Simulation summary

Ge5As2Te8 (P-3m1) | r2SCAN+D4 | enthalpy of formation: 0.00 eV per atom
Hf8C3N4 (C2/m) | r²SCAN | enthalpy of formation: -1.53 eV per atom